First-principles data

Co2ZrSi2 (space group I4/mmm) (-1.5% uniaxial strain along [110]) was studied in LDA, where its DOS within ~0.2 eV of E_F equals 0.481 states/eV per atom, its strain energy equals 3.035 meV per atom and its uniaxial stress (+ tensile, − compressive) equals -5.434 GPa.